1. the aqueous cleavage of the Ga-P bond of Ga(OH)2(H2O)-PH2 (a cluster model of GaP) by acid hydrolysis with H3O⁺, 2 further explicit waters, etchant at 1 mol/L, hydrolysis: ωB97M-V/SMD//B3LYP-D4 (remark: this method missed its lab check; a structure keeps a stray imaginary mode; includes the metal's uptake of water; the metal may hold too few waters) electronic energy of the intermediate relative to the separated reactants (with the bond whole and no new group other than water on the metal) -55.2 kJ/mol